Relaxed structures from a DFT study of these cases:
- the reaction Zr(hfac)3* + F* + Hhfac(g) → Zr(hfac)4* + HF(g) at a top Zr atom (originally bonded to 6 F; already out on the surface, 6.4 Å from its lattice site) on fluorinated monoclinic ZrO2(-111), with 18.0 F per nm²
- the reaction Zr(hfac)4* → Zr vacancy + Zr(hfac)4(g) at a top Zr atom (originally bonded to 6 F; already out on the surface, 6.4 Å from its lattice site) on fluorinated monoclinic ZrO2(-111), with 18.0 F per nm²
- the reaction Zr* + 4 F* → Zr vacancy + ZrF4(g) at a top Zr atom (originally bonded to 6 F; already out on the surface, 6.4 Å from its lattice site) on fluorinated monoclinic ZrO2(-111), with 18.0 F per nm²
- the reaction Zr* + 4 F* + 4 Hhfac(g) → Zr vacancy + Zr(hfac)4(g) + 4 HF(g) at a top Zr atom (originally bonded to 6 F; already out on the surface, 6.4 Å from its lattice site) on fluorinated monoclinic ZrO2(-111), with 18.0 F per nm²
- a top Zr atom (originally bonded to 6 F; already out on the surface, 6.4 Å from its lattice site) carrying 3 hfac (the surface has 3 F fewer) on fluorinated monoclinic ZrO2(-111), with 18.0 F per nm²
- a top Zr atom (originally bonded to 6 F; already out on the surface, 6.4 Å from its lattice site) carrying 4 hfac (the surface has 4 F fewer) on fluorinated monoclinic ZrO2(-111), with 18.0 F per nm²

They can include metastable forms and reference structures, such as a clean host or a free molecule. Learned potentials proposed many of the starting structures, and made any amorphous part.

A slab (C20F68H4O56Zr36), relaxed in r2SCAN+rVV10 with the first 48 atoms held:
184
Lattice="11.9703 0 0 -4.9808 11.1149 0 0 0 30" pbc="T T F"
F 9.416 1.998 6.005
F 3.769 5.708 6.004
F -1.879 9.416 6
F 6.556 1.361 6.582
F 0.907 5.067 6.582
F 7.224 8.771 6.582
F 2.499 2.951 6.812
F 8.819 6.657 6.812
F 3.168 10.36 6.813
F -0.054 2.424 6.918
F 6.268 6.127 6.92
F 0.618 9.832 6.919
F 1.662 0.015 7.116
F 7.983 3.722 7.116
F 2.332 7.427 7.116
F 10.669 0.321 7.457
F 5.018 4.027 7.457
F -0.633 7.733 7.457
Zr 9.733 2.516 7.792
Zr 4.082 6.221 7.793
Zr -1.568 9.925 7.79
O 4.276 0.652 7.855
O -1.375 4.358 7.854
O 4.945 8.062 7.856
Zr 6.382 0.217 8.083
Zr 0.73 3.923 8.081
Zr 7.05 7.628 8.082
Zr 3.832 2.529 8.253
Zr -1.818 6.235 8.253
Zr 4.502 9.94 8.254
F 8.421 0.907 8.529
F 2.77 4.612 8.528
F -2.88 8.319 8.529
Zr 0.496 0.382 8.725
Zr 6.815 4.087 8.724
Zr 1.165 7.793 8.724
F 1.828 2.098 8.913
F 8.149 5.802 8.914
F 2.499 9.507 8.915
O 5.924 2.207 8.965
O 0.273 5.912 8.964
O 6.593 9.617 8.966
O -0.662 2.122 9.224
O 5.658 5.827 9.225
O 0.008 9.533 9.225
O 8.57 3.279 9.473
O 2.92 6.984 9.473
O -2.73 10.69 9.473
O 3.835 2.952 10.21
O -1.807 6.646 10.201
O 4.523 10.397 10.201
O 6.654 0.234 10.504
O 0.999 3.92 10.527
O 7.329 7.653 10.511
O 0.219 0.294 10.83
O 6.546 3.999 10.833
O 0.894 7.708 10.84
Zr 5.548 2.016 11.099
Zr -0.083 5.727 11.143
Zr 6.217 9.428 11.136
O 4.251 0.464 11.326
Zr -0.273 2.343 11.291
Zr 6.024 6.071 11.321
O 4.917 7.87 11.258
O -1.381 4.147 11.372
Zr 0.385 9.776 11.354
Zr 8.616 3.57 11.546
Zr 2.954 7.234 11.538
Zr -2.691 10.96 11.543
O 9.73 1.745 11.605
O 4.069 5.427 11.561
O -1.576 9.146 11.577
Zr 8.442 0.151 11.762
Zr 2.756 3.866 11.813
Zr -2.879 7.573 11.759
O 2.446 9.335 12.042
O 1.777 1.881 12.079
O 8.066 5.632 12.054
O 7.294 1.947 12.322
O 1.687 5.667 12.322
O -3.995 9.379 12.359
O 4.543 2.959 12.71
O -1.17 6.637 12.666
O 5.162 10.327 12.705
F -0.206 2.523 13.391
O 5.985 6.353 13.408
O 0.474 10.111 13.438
O 3.437 7.583 13.598
O 8.714 3.746 13.656
O -2.289 11.064 13.673
O -3.249 7.405 13.897
O 8.094 0.024 13.989
O 2.381 3.68 13.956
F 0.874 7.497 14.044
Zr 7.714 5.483 14.182
Zr 2.21 9.22 14.161
Zr 1.489 1.65 14.291
F -0.037 5.018 14.299
O 0.203 0.028 14.43
Zr 7.749 2.153 14.499
Zr 4.521 3.384 14.632
Zr -1.194 6.888 14.648
F 6.22 8.785 14.606
Zr -3.533 9.403 14.642
F 5.699 1.38 14.678
F 9.822 1.667 14.668
O 6.461 3.833 14.691
Zr 5.239 10.801 14.7
Zr 1.839 5.56 14.94
O 4.016 5.282 15.048
Zr 4.842 7.11 15.046
O -1.459 8.843 15.028
Zr -0.667 10.732 15.176
F 3.4 1.76 15.3
F 9.432 5.579 15.473
F 3.989 9.269 15.464
F 6.678 6.269 15.8
F 1.105 9.633 15.813
F 2.674 7.225 15.891
F 0.851 2.223 15.996
F -2.678 10.805 16.033
F 0.159 6.525 16.148
F 8.02 8.614 16.34
F 7.798 2.072 16.4
F 1.914 4.569 16.556
O 10.56 0 16.771
F 4.686 0.248 16.946
F 10.476 2.756 16.894
F 4.748 3.169 17.013
F 4.943 7.504 17.081
C 11.24 0.606 17.662
F 8.635 4.427 17.726
F 2.41 11.021 17.717
C 10.829 2.059 17.957
F 2.986 2.319 18.011
C 4.043 3.074 18.217
F -2.462 6.368 18.17
O 4.565 5.355 18.366
C 0.236 0.071 18.489
F -0.192 2.737 18.616
O 6.459 8.964 18.62
C 3.724 4.489 18.712
C 8.967 5.277 18.71
F 9.751 1.967 18.776
O 3.803 9.124 18.836
F -2.395 9.15 18.822
C 7.316 9.833 18.847
O 6.964 6.449 18.877
H 0.89 0.762 18.998
C 2.249 10.862 19.023
F 4.867 2.472 19.062
Zr 5.058 7.35 19.18
F 1.099 10.208 19.244
F -2.084 4.693 19.484
C 2.608 4.668 19.519
C 7.684 5.604 19.468
F 7.137 0.954 19.599
C 3.4 10.031 19.599
H 1.92 3.855 19.687
C -3.398 9.431 19.659
F 0.161 6.874 19.877
O 3.03 6.974 19.86
C 2.317 5.941 19.989
F -3.63 8.353 20.417
F -2.993 10.421 20.469
C 7.379 4.922 20.638
C 0.978 6.198 20.695
O 5.249 5.935 20.86
C 3.866 10.321 20.885
F 0.371 5.057 21.046
O 5.333 8.463 20.988
H 8.079 4.216 21.054
C 6.144 5.136 21.239
H 8.466 0.066 21.411
C 4.842 9.53 21.462
F 1.165 6.929 21.797
F 4.659 3.594 22.208
C 5.749 4.327 22.481
F 6.759 10.266 22.586
C 5.473 9.937 22.796
F 6.719 3.494 22.877
F 4.862 10.989 23.351
F 5.458 5.144 23.496
F 5.439 8.925 23.664

A slab (C20F68H4O56Zr36), relaxed in r2SCAN+rVV10 with the first 48 atoms held:
184
Lattice="11.9703 0 0 -4.9808 11.1149 0 0 0 30" pbc="T T F"
F 9.416 1.998 6.005
F 3.769 5.708 6.004
F -1.879 9.416 6
F 6.556 1.361 6.582
F 0.907 5.067 6.582
F 7.224 8.771 6.582
F 2.499 2.951 6.812
F 8.819 6.657 6.812
F 3.168 10.36 6.813
F -0.054 2.424 6.918
F 6.268 6.127 6.92
F 0.618 9.832 6.919
F 1.662 0.015 7.116
F 7.983 3.722 7.116
F 2.332 7.427 7.116
F 10.669 0.321 7.457
F 5.018 4.027 7.457
F -0.633 7.733 7.457
Zr 9.733 2.516 7.792
Zr 4.082 6.221 7.793
Zr -1.568 9.925 7.79
O 4.276 0.652 7.855
O -1.375 4.358 7.854
O 4.945 8.062 7.856
Zr 6.382 0.217 8.083
Zr 0.73 3.923 8.081
Zr 7.05 7.628 8.082
Zr 3.832 2.529 8.253
Zr -1.818 6.235 8.253
Zr 4.502 9.94 8.254
F 8.421 0.907 8.529
F 2.77 4.612 8.528
F -2.88 8.319 8.529
Zr 0.496 0.382 8.725
Zr 6.815 4.087 8.724
Zr 1.165 7.793 8.724
F 1.828 2.098 8.913
F 8.149 5.802 8.914
F 2.499 9.507 8.915
O 5.924 2.207 8.965
O 0.273 5.912 8.964
O 6.593 9.617 8.966
O -0.662 2.122 9.224
O 5.658 5.827 9.225
O 0.008 9.533 9.225
O 8.57 3.279 9.473
O 2.92 6.984 9.473
O -2.73 10.69 9.473
O 3.833 2.961 10.21
O -1.816 6.637 10.195
O 4.533 10.39 10.217
O 6.664 0.259 10.536
O 0.98 3.876 10.506
O 7.359 7.657 10.548
O 0.234 0.299 10.829
O 6.552 3.992 10.82
O 0.878 7.722 10.83
Zr 5.529 2.028 11.122
Zr -0.067 5.715 11.124
O 4.938 7.872 11.231
Zr 6.227 9.424 11.153
O 4.23 0.464 11.287
Zr -0.281 2.345 11.281
Zr 6.038 6.071 11.35
Zr 0.386 9.779 11.346
O -1.393 4.135 11.39
Zr 8.616 3.55 11.482
Zr 2.957 7.23 11.543
O 9.711 1.741 11.563
O 4.121 5.42 11.606
O -1.587 9.158 11.583
Zr -2.69 10.965 11.553
Zr 8.437 0.145 11.773
Zr 2.783 3.883 11.825
Zr -2.857 7.578 11.765
O 2.443 9.333 12.012
O 8.08 5.564 12.096
O 1.73 1.895 12.15
O 1.713 5.659 12.157
O 7.335 1.989 12.364
O -3.992 9.423 12.417
O -1.173 6.596 12.644
O 4.51 2.887 12.695
O 5.216 10.365 12.754
F -0.329 2.413 13.4
O 6.032 6.455 13.423
O 0.476 10.182 13.394
O 3.475 7.629 13.55
O 2.672 0.029 13.73
F 8.88 3.712 13.693
O -3.219 7.407 13.85
O 8.084 0.004 13.951
O 2.445 3.662 13.969
F 0.808 7.602 13.973
Zr 2.192 9.156 14.121
F 0.111 5.062 14.233
Zr 7.701 5.557 14.201
Zr 1.45 1.729 14.271
O 6.524 3.841 14.3
Zr 7.558 2.027 14.522
Zr -1.119 6.904 14.609
O 0.202 0.107 14.733
Zr 4.584 3.294 14.68
Zr -3.486 9.392 14.694
Zr 5.215 10.795 14.729
O 5.704 1.379 14.818
F 9.678 1.663 14.839
F 6.265 8.84 14.77
O -1.381 8.883 14.83
Zr 4.74 7.044 15.101
Zr -0.605 10.824 15.121
O 3.971 5.186 15.177
F 9.471 5.544 15.397
F 3.933 9.233 15.411
F 3.285 1.772 15.474
Zr 1.795 5.122 15.478
F 0.85 2.968 15.752
F 6.62 6.139 15.818
F 2.515 7.081 15.778
F 1.166 9.758 15.784
F -2.552 10.631 16.141
F 0.126 6.331 16.209
F -3.606 8.224 16.23
F 7.719 2.703 16.472
F 5.313 3.333 16.667
O 9.562 0.145 16.853
F 4.857 7.511 16.975
O 4.695 0.155 17.227
F 2.145 4.54 17.226
F 6.681 9.69 17.328
F -0.628 8.584 17.441
F 0.187 0.615 17.844
C 4.926 11.058 18.044
O 7.688 5.112 18.105
F -2.107 6.522 18.056
C 6.413 10.687 18.189
F -0.558 3.283 18.252
Zr 6.638 3.282 18.302
F 1.242 9.126 18.398
C -0.457 10.743 18.36
C -0.091 9.255 18.466
O 7.132 1.156 18.715
O 8.868 3.037 18.743
O 5.139 4.933 18.669
C 7.623 6.209 18.751
F 2.963 6.521 18.882
C -3.015 6.942 18.931
F -3.147 8.268 18.853
O 4.789 2.431 18.972
C 5.286 6.069 19.165
C 4.183 11.101 19.223
C 6.506 6.735 19.349
F 6.771 10.289 19.409
C 4.059 0.261 19.506
C 7.894 0.494 19.468
C -0.887 3.309 19.535
F -0.498 8.687 19.602
C 4.121 1.641 19.673
C 9.556 3.382 19.723
C 3.998 6.737 19.676
H 6.546 7.696 19.836
F 4.152 8.066 19.828
F -0.421 2.184 20.123
F -0.285 4.352 20.116
H 4.69 10.699 20.086
F -2.539 6.67 20.17
F 2.474 3.176 20.325
H -1.282 10.768 20.322
O 6.8 3.692 20.366
C 3.355 2.306 20.83
C 7.366 0.213 20.903
F 3.718 6.225 20.889
C 9.084 3.805 20.976
F 1.819 10.114 20.95
C 7.73 3.916 21.203
F 6.447 1.11 21.27
F 2.684 1.414 21.573
F 4.188 2.973 21.633
H 9.786 4.075 21.749
F 8.348 0.244 21.815
F 6.295 5.306 22.452
C 7.215 4.345 22.581
F 6.649 3.304 23.202
F 8.2 4.809 23.361

A slab (C20F68H4O56Zr36), relaxed in r2SCAN+rVV10 with the first 48 atoms held:
184
Lattice="11.9703 0 0 -4.9808 11.1149 0 0 0 30" pbc="T T F"
F 9.416 1.998 6.005
F 3.769 5.708 6.004
F -1.879 9.416 6
F 6.556 1.361 6.582
F 0.907 5.067 6.582
F 7.224 8.771 6.582
F 2.499 2.951 6.812
F 8.819 6.657 6.812
F 3.168 10.36 6.813
F -0.054 2.424 6.918
F 6.268 6.127 6.92
F 0.618 9.832 6.919
F 1.662 0.015 7.116
F 7.983 3.722 7.116
F 2.332 7.427 7.116
F 10.669 0.321 7.457
F 5.018 4.027 7.457
F -0.633 7.733 7.457
Zr 9.733 2.516 7.792
Zr 4.082 6.221 7.793
Zr -1.568 9.925 7.79
O 4.276 0.652 7.855
O -1.375 4.358 7.854
O 4.945 8.062 7.856
Zr 6.382 0.217 8.083
Zr 0.73 3.923 8.081
Zr 7.05 7.628 8.082
Zr 3.832 2.529 8.253
Zr -1.818 6.235 8.253
Zr 4.502 9.94 8.254
F 8.421 0.907 8.529
F 2.77 4.612 8.528
F -2.88 8.319 8.529
Zr 0.496 0.382 8.725
Zr 6.815 4.087 8.724
Zr 1.165 7.793 8.724
F 1.828 2.098 8.913
F 8.149 5.802 8.914
F 2.499 9.507 8.915
O 5.924 2.207 8.965
O 0.273 5.912 8.964
O 6.593 9.617 8.966
O -0.662 2.122 9.224
O 5.658 5.827 9.225
O 0.008 9.533 9.225
O 8.57 3.279 9.473
O 2.92 6.984 9.473
O -2.73 10.69 9.473
O 3.833 2.961 10.21
O -1.816 6.637 10.195
O 4.533 10.391 10.217
O 6.664 0.259 10.536
O 0.979 3.876 10.506
O 7.359 7.657 10.549
O 0.234 0.299 10.829
O 6.552 3.992 10.82
O 0.878 7.722 10.83
Zr 5.529 2.028 11.122
Zr -0.067 5.715 11.124
O 4.938 7.872 11.23
Zr 6.227 9.424 11.154
O 4.23 0.464 11.287
Zr -0.282 2.345 11.281
Zr 0.386 9.779 11.346
O -1.393 4.135 11.39
Zr 6.037 6.071 11.35
Zr 8.616 3.551 11.483
Zr 2.956 7.23 11.543
O 9.711 1.741 11.563
O 4.121 5.42 11.605
O -1.587 9.158 11.582
Zr -2.69 10.965 11.553
Zr 8.437 0.145 11.774
Zr 2.783 3.883 11.825
Zr -2.857 7.578 11.765
O 2.443 9.333 12.012
O 8.08 5.564 12.096
O 1.729 1.896 12.15
O 1.713 5.659 12.157
O 7.335 1.989 12.364
O -3.992 9.424 12.417
O -1.173 6.596 12.644
O 4.51 2.887 12.695
O 5.216 10.365 12.754
F -0.329 2.413 13.4
O 6.032 6.456 13.423
O 0.476 10.182 13.394
O 3.474 7.629 13.55
O 2.672 0.03 13.73
F 8.88 3.712 13.693
O -3.219 7.408 13.85
O 8.084 0.004 13.951
O 2.445 3.662 13.969
F 0.807 7.603 13.973
Zr 2.192 9.156 14.121
F 0.111 5.062 14.233
Zr 7.701 5.558 14.2
Zr 1.45 1.729 14.27
O 6.524 3.842 14.3
Zr 7.558 2.027 14.522
Zr -1.12 6.904 14.609
O 0.202 0.107 14.733
Zr 4.583 3.294 14.68
Zr -3.486 9.392 14.693
Zr 5.215 10.795 14.73
O 5.703 1.379 14.817
F 9.677 1.664 14.839
F 6.265 8.841 14.772
O -1.381 8.883 14.828
Zr 4.739 7.044 15.103
Zr -0.605 10.824 15.121
O 3.971 5.186 15.177
F 9.471 5.544 15.397
F 3.932 9.233 15.41
F 3.284 1.772 15.474
Zr 1.795 5.122 15.478
F 0.85 2.97 15.752
F 6.619 6.14 15.818
F 2.515 7.081 15.778
F 1.165 9.758 15.784
F -2.552 10.631 16.14
F 0.126 6.332 16.209
F -3.605 8.224 16.229
F 7.717 2.703 16.472
F 5.313 3.332 16.667
O 9.565 0.143 16.852
F 4.856 7.512 16.976
O 4.695 0.156 17.227
F 2.145 4.541 17.227
F 6.684 9.686 17.334
F -0.633 8.585 17.44
F 0.188 0.613 17.846
C 4.927 11.056 18.045
O 7.686 5.112 18.106
F -2.109 6.521 18.059
C 6.414 10.685 18.192
F -0.561 3.281 18.251
Zr 6.636 3.282 18.303
F 1.237 9.124 18.397
C -0.46 10.743 18.36
C -0.096 9.256 18.466
O 7.132 1.154 18.713
O 8.866 3.037 18.742
O 5.137 4.933 18.669
C 7.621 6.209 18.753
F 2.961 6.522 18.882
C -3.018 6.942 18.933
F -3.15 8.268 18.854
O 4.788 2.431 18.972
C 5.283 6.068 19.166
C 4.181 11.098 19.221
C 6.503 6.734 19.35
F 6.77 10.289 19.414
C 4.054 0.262 19.504
C 7.892 0.492 19.466
C -0.889 3.31 19.534
F -0.503 8.687 19.601
C 4.116 1.642 19.671
C 9.553 3.381 19.722
C 3.995 6.736 19.678
H 6.543 7.695 19.838
F 4.15 8.064 19.834
F -0.421 2.188 20.124
F -0.289 4.355 20.111
H 4.687 10.696 20.086
F -2.542 6.67 20.172
F 2.483 3.192 20.32
H -1.289 10.769 20.319
O 6.798 3.691 20.367
C 3.348 2.307 20.826
C 7.363 0.21 20.9
F 3.713 6.22 20.889
F 1.814 10.111 20.946
C 9.082 3.803 20.976
C 7.728 3.914 21.204
F 6.445 1.108 21.267
F 2.659 1.418 21.556
F 4.183 2.958 21.642
H 9.784 4.071 21.749
F 8.344 0.238 21.813
F 6.3 5.308 22.455
C 7.214 4.341 22.582
F 6.64 3.301 23.199
F 8.199 4.797 23.365

A slab (C20F68H4O56Zr36), relaxed in r2SCAN+rVV10 with the first 48 atoms held:
184
Lattice="11.9703 0 0 -4.9808 11.1149 0 0 0 30" pbc="T T F"
F 9.416 1.998 6.005
F 3.769 5.708 6.004
F -1.879 9.416 6
F 6.556 1.361 6.582
F 0.907 5.067 6.582
F 7.224 8.771 6.582
F 2.499 2.951 6.812
F 8.819 6.657 6.812
F 3.168 10.36 6.813
F -0.054 2.424 6.918
F 6.268 6.127 6.92
F 0.618 9.832 6.919
F 1.662 0.015 7.116
F 7.983 3.722 7.116
F 2.332 7.427 7.116
F 10.669 0.321 7.457
F 5.018 4.027 7.457
F -0.633 7.733 7.457
Zr 9.733 2.516 7.792
Zr 4.082 6.221 7.793
Zr -1.568 9.925 7.79
O 4.276 0.652 7.855
O -1.375 4.358 7.854
O 4.945 8.062 7.856
Zr 6.382 0.217 8.083
Zr 0.73 3.923 8.081
Zr 7.05 7.628 8.082
Zr 3.832 2.529 8.253
Zr -1.818 6.235 8.253
Zr 4.502 9.94 8.254
F 8.421 0.907 8.529
F 2.77 4.612 8.528
F -2.88 8.319 8.529
Zr 0.496 0.382 8.725
Zr 6.815 4.087 8.724
Zr 1.165 7.793 8.724
F 1.828 2.098 8.913
F 8.149 5.802 8.914
F 2.499 9.507 8.915
O 5.924 2.207 8.965
O 0.273 5.912 8.964
O 6.593 9.617 8.966
O -0.662 2.122 9.224
O 5.658 5.827 9.225
O 0.008 9.533 9.225
O 8.57 3.279 9.473
O 2.92 6.984 9.473
O -2.73 10.69 9.473
O 3.826 2.936 10.2
O -1.832 6.635 10.211
O 4.531 10.374 10.216
O 6.664 0.245 10.523
O 0.957 3.88 10.495
O 7.364 7.638 10.587
O 0.239 0.299 10.833
O 6.565 3.995 10.812
O 0.866 7.722 10.828
Zr 5.546 2.01 11.091
Zr -0.094 5.722 11.134
Zr 6.228 9.428 11.171
O 4.242 0.474 11.321
Zr -0.282 2.338 11.293
Zr 6.03 6.058 11.347
O 4.953 7.864 11.281
O -1.398 4.13 11.423
Zr 0.386 9.771 11.356
Zr 8.616 3.532 11.483
O 4.086 5.433 11.514
Zr 2.948 7.228 11.531
O 9.711 1.737 11.564
O -1.59 9.15 11.582
Zr -2.685 10.964 11.558
Zr 8.449 0.128 11.783
Zr 2.757 3.911 11.785
Zr -2.861 7.57 11.821
O 2.446 9.318 12.013
O 1.732 1.906 12.144
O 8.085 5.544 12.149
O 1.691 5.667 12.14
O 7.317 1.977 12.356
O -3.972 9.418 12.424
O 4.587 3.056 12.618
O -1.196 6.591 12.689
O 5.223 10.382 12.734
F -0.32 2.424 13.426
O 5.941 6.198 13.443
O 0.465 10.116 13.405
O 3.46 7.567 13.55
O 2.721 0.078 13.715
F 8.795 3.604 13.706
O 2.467 3.689 13.914
O 3.108 11.079 13.935
O -3.28 7.392 13.961
F 0.789 7.579 13.991
Zr 2.19 9.113 14.121
Zr 7.695 5.502 14.235
Zr 1.481 1.732 14.269
F 0.144 5.067 14.275
O 0.239 0.109 14.633
O 5.579 1.388 14.559
Zr 7.524 1.931 14.551
Zr 4.585 3.268 14.551
F 6.18 8.777 14.603
Zr -1.115 6.886 14.67
Zr -3.481 9.435 14.69
O 6.574 3.776 14.767
Zr 5.246 10.753 14.773
O -1.442 8.862 14.861
F 9.638 1.592 15.04
Zr 4.725 6.985 15.102
Zr -0.565 10.789 15.167
F 9.521 5.418 15.332
O 4.004 5.079 15.358
F 3.884 9.214 15.408
F 3.301 1.92 15.526
Zr 1.809 5.079 15.546
F 0.934 3.021 15.781
F 6.712 6.312 15.801
F 2.533 7.041 15.765
F 1.122 9.669 15.788
F -2.443 10.775 16.087
F 0.162 6.354 16.24
F 7.938 8.779 16.39
F 7.426 1.422 16.486
F 4.832 7.491 16.938
O 5.456 10.722 16.856
F 5.094 0.553 16.956
F -2.225 7.024 17.349
F 2.081 4.683 17.368
O -0.815 9.229 17.646
F 10.006 3.919 17.83
F -0.867 2.069 17.949
O 2.643 10.275 17.919
F -4.126 11.111 17.894
C 5.62 10.276 18.035
F 7.723 5.384 18.09
O 6.492 3.136 18.208
Zr 6.481 1.007 18.503
C -1.824 7.314 18.604
F 1.533 7.938 18.586
C 3.345 9.471 18.569
O 8.606 1.492 18.695
C 10.444 2.968 18.677
C -1.216 8.731 18.681
C 6.994 10.499 18.697
F 1.749 2.359 18.817
C 5.901 4.088 18.817
C 4.718 9.583 18.811
C 6.754 5.346 18.996
F -0.911 6.401 18.959
F 6.055 6.472 18.954
O 4.434 1.71 19.096
F 7.534 9.344 19.108
C 2.639 8.266 19.244
F 3.435 7.191 19.287
C 9.223 2.355 19.377
C 3.963 2.826 19.407
C 4.647 4.047 19.38
F -2.875 7.176 19.418
F -0.684 3.535 19.54
H 5.129 9.012 19.635
O 0.716 10.642 19.627
F 11.807 0.149 19.801
C 2.491 2.789 19.841
H 4.192 4.942 19.773
C -1.12 9.232 20.025
F 2.049 3.99 20.224
F 7.324 5.28 20.225
C -0.172 10.13 20.402
O 6.734 1.773 20.538
F 2.319 8.562 20.518
C 8.846 2.837 20.621
H -1.732 8.777 20.788
F 2.323 1.938 20.86
C 7.605 2.466 21.128
H 9.476 3.524 21.161
C -0.046 10.531 21.874
F 4.536 0.685 22.051
F 1.227 10.442 22.28
C 7.18 2.936 22.526
F 5.948 3.455 22.485
F -0.79 9.758 22.676
F 8.009 3.866 23.014
F 7.17 1.9 23.372
